Computed values

We ran r2SCAN+rVV10 on the etch step (*O)3Si(OH) + HCl(g) → (*O)2SiCl(OH) + *OH (HCl breaking the Si-O back bond) on amorphous SiO$_2$ surface with 1.4 free OH/nm² (scission of the 1.66 Å bond at the Si with starting Si-O bonds of 1.62, 1.64, 1.64 and 1.66 Å, in-plane cell area 1.45 nm²) (remark: one patch of a glass that a learned potential made; one site of one small amorphous model; other bonds change too; the surface is metastable, as it has a lower form; so low a frequency is only rough) and found that its TS imaginary frequency (lower bound) is 132 cm-1.